At the r2SCAN-D4//PBE0-D3(BJ) level, the gas-phase reaction BMe2(NHEt) → BHMe2 + HN=CHMe (remark: not checked against measurements; the saddle lies below the separated products) shows an activation enthalpy at 298 K (one step) of 217.8 kJ/mol.
According to ωB97M-V//PBE0-D3(BJ), the gas-phase reaction InCl2(NEtMe) → InHCl2 + MeN=CHMe (remark: not checked against measurements) has an activation enthalpy at 298 K (one step) of 146.2 kJ/mol, a Gibbs energy of activation at 298 K and 1 bar (one step) of 149 kJ/mol, a Gibbs energy of activation at 500 K and 1 bar (one step) of 149 kJ/mol and a Gibbs energy of activation at 700 K and 1 bar (one step) of 149 kJ/mol.
At the ωB97M-V//PBE0-D3(BJ) level, the gas-phase reaction VCl4 + HF → VFCl3 + HCl (remark: not checked against measurements; the barrier from the reactants' complex may be much higher) shows an activation enthalpy at 298 K (one step, from separated reactants) of 42.9 kJ/mol, a Gibbs energy of activation at 298 K and 1 bar (one step, from separated reactants) of 84 kJ/mol, a Gibbs energy of activation at 500 K and 1 bar (one step, from separated reactants) of 112 kJ/mol and a Gibbs energy of activation at 700 K and 1 bar (one step, from separated reactants) of 140 kJ/mol.
According to CCSD(T)//PBE0-D3(BJ), the gas-phase reaction Cu(Me-amd) → CuH + CH3NC(CH3)NCH2 (Me-amd: N,N'-dimethylacetamidinate) (remark: the same calculation in ωB97M-V missed its lab check on main-group barriers; the saddle lies below the separated products) has an activation enthalpy at 298 K (one step) of 50.6 kJ/mol.
According to r2SCAN-D4//PBE0-D3(BJ), the gas-phase reaction Al(N(CH3)2)2(CH3) → AlH(N(CH3)2)(CH3) + CH3NCH2 (remark: the same calculation in ωB97M-V missed its lab check on main-group barriers; the saddle lies below the separated products) has an activation enthalpy at 298 K (one step) of 159.1 kJ/mol.
At the PBE0-D3(BJ)//ωB97X-D3(BJ) level, the gas-phase protolysis TiCpCl3 + HCOOH → Ti(HCOO)CpCl2 + HCl (remark: the same calculation in ωB97M-V missed its lab check on activation energies; the saddle lies below the separated products) shows an activation enthalpy at 298 K (from separated reactants, singlet path) of 22.1 kJ/mol.
According to r2SCAN-D4//PBE0-D3(BJ), the gas-phase reaction Mn(EtCp)2 + H2O → Mn(EtCp)(OH) + EtCpH (remark: not checked against measurements; a ground state's spin is unsure; the products need a change of spin; the barrier from the reactants' complex may be much higher) has an activation enthalpy at 298 K (one step, from separated reactants) of 124.0 kJ/mol.
According to PW6B95-D3(BJ)//ωB97X-D3(BJ), the gas-phase oxidative addition of Si2H6 to Co(CH2CHCH2)(CO)2 to form Co(CH2CHCH2)(SiH3)2(CO)2 (remark: the same calculation in ωB97M-V missed its lab check on activation energies) has an activation enthalpy at 298 K (from separated reactants, singlet path) of 25.7 kJ/mol.
According to ωB97M(2)//PBE0-D3(BJ), the gas-phase reaction Mg(vinyl)2 → MgH(vinyl) + C2H2 (remark: not checked against measurements) has an activation enthalpy at 298 K (one step) of 193.5 kJ/mol.
According to PW6B95-D3(BJ)//ωB97X-D3(BJ), the gas-phase reaction Si(CH3)3(N(CH3)2) + Si(CH3)(OSiH3)3 → Si(CH3)4 + Si(OSiH3)3(N(CH3)2) (second reactant: a molecular model of a methyl; surface modeled: a low-k organosilicate) (remark: not checked against measurements) has an activation enthalpy at 298 K (from separated reactants, singlet path) of 212.0 kJ/mol.
At the CCSD(T)//ωB97X-D3(BJ) level, the gas-phase oxidative addition of H2O to Ru(CO)3 to form RuH(OH)(CO)3 (remark: the same calculation in ωB97M-V missed its lab check on activation energies; its basis overbinds saddles with such heavy atoms, so the barrier is probably too low) shows an activation enthalpy at 298 K (from separated reactants, singlet path) of -13.0 kJ/mol.
At the r2SCAN-D4//PBE0-D3(BJ) level, the gas-phase reaction AlH2(SiH3) → AlH + SiH4 (remark: not checked against measurements) shows an activation enthalpy at 298 K (one step) of 165.4 kJ/mol.